When the LaSiO2N (10-1) surface [C2/c, no. 15] is calculated with G0W0 from r²SCAN, with the vacuum from r²SCAN, the ionization energy (G0W0) is 7.17 eV and the G0W0 electron affinity is 0.63 eV. We ran band alignment in G0W0 (on r²SCAN's bands) on the NaAcTe2 (0001) surface [R-3m, no. 166] (remark: about 0.9 eV more on a face of like energy) and found that its ionization energy (G0W0) is 4.95 eV and its EA (G0W0, most stable surface) is 2.18 eV. We ran band alignment in G0W0 (on r²SCAN's bands) on the Tl2HgCdInTa3O14 (100) surface [C2/m, no. 12] (remark: about 0.5 eV more on a face of like energy; the crystal distorts in a learned potential) and found that its ionization energy (G0W0) is 8.27 eV and its EA (G0W0, most stable surface) is 6.42 eV. When the delta-WO3 (001) surface is calculated with band alignment in G0W0 (on r²SCAN's bands) (remark: the crystal distorts in a learned potential), the ionization energy (G0W0) is 9.28 eV and the EA (G0W0, most stable surface) is 5.94 eV. Experiment gives WO3 (P21/c) an electron affinity of 6.4 eV. We ran band alignment in G0W0 (on r²SCAN's bands) on the (100) surface plane of Pr2VO4(AsO4) [I-4m2, no. 119] (remark: 4f levels left out) and found that its ionization energy (G0W0) is 9.15 eV and its EA (G0W0, most stable surface) is 3.11 eV. We ran band alignment in G0W0 (on r²SCAN's bands) on the GeAs2O7 (001) surface [P21, no. 4] and found that its ionization energy (G0W0) is 12.00 eV and its EA (G0W0, most stable surface) is 6.06 eV. We ran band alignment in G0W0 (on r²SCAN's bands) on the (110) surface of HgBeO2 [I-4m2] and found that its ionization energy (G0W0) is 7.12 eV and its EA (G0W0, most stable surface) is 5.04 eV. When the AlAsO4 (0001) surface [R-3, no. 148] is calculated with band alignment in G0W0 (on r²SCAN's bands), the ionization energy (G0W0) is 11.09 eV and the EA (G0W0, most stable surface) is 5.70 eV. When the BaSrTe2 (10-14) surface [R-3m, no. 166] is calculated with band alignment in G0W0 (on r²SCAN's bands), the ionization energy (G0W0) is 5.65 eV and the EA (G0W0, most stable surface) is 2.56 eV. We ran G0W0 from r²SCAN, with the vacuum from r²SCAN on the Li3PO4 (110) surface [I-42m, no. 121] and found that its ionization energy (G0W0) is 8.19 eV and its G0W0 electron affinity is -1.64 eV. We ran G0W0 from r²SCAN, with the vacuum from r²SCAN on the (01-12) surface of TmMgScCS2 [P3m1] (against: TiO2) (remark: 4f levels left out) and found that its ionization energy (G0W0) is 4.87 eV and its G0W0 electron affinity is 3.45 eV. We ran band alignment in G0W0 (on r²SCAN's bands) on the (H3O)Ti2O3(HF)F3·2H2O (001) surface [P21, no. 4] (remark: from the mean of two faces 2.5 eV apart) and found that its ionization energy (G0W0) is 9.71 eV and its EA (G0W0, most stable surface) is 5.54 eV. We ran band alignment in G0W0 (on r²SCAN's bands) on the (001) surface of Hg2(HF)(OH)2F2 [P21] and found that its ionization energy (G0W0) is 10.00 eV and its G0W0 electron affinity is 5.20 eV. We ran band alignment in G0W0 (on r²SCAN's bands) on the hexagonal CdTe (10-10) surface and found that its ionization energy (G0W0) is 6.32 eV and its EA (G0W0, most stable surface) is 4.47 eV. In experiments on CdTe (F-43m), the ionisation energy is 5.8 eV. In experiments on CdTe (cubic, F-43m), the electron affinity is 4.28 eV. We ran band alignment in G0W0 (on r²SCAN's bands) on the SrNdGaO4 (010) surface [Cmcm, no. 63] (against: CdTe) (remark: about 1.7 eV more on a face of like energy; the crystal distorts in a learned potential; 4f levels left out) and found that its ionization energy (G0W0) is 6.11 eV, its G0W0 electron affinity is 0.54 eV, its one-shot GW hole barrier ΔE_v from CdTe for the most stable surface is -0.18 eV and its minimum carrier injection barrier from CdTe in G0W0 is -0.18 eV. We ran band alignment in G0W0 (on r²SCAN's bands) on the (100) surface of Li2ZnSnS4 [I-4] (against: ZnS) (remark: a learned potential puts a cut that couldn't be used 0.12 J/m² lower) and found that its ionization energy (G0W0) is 8.21 eV, its G0W0 electron affinity is 4.26 eV, its barrier for electrons from cubic ZnS by G0W0 is -0.73 eV, its barrier for holes from cubic ZnS by G0W0 is 0.90 eV and its limiting barrier from cubic ZnS by G0W0 is -0.73 eV.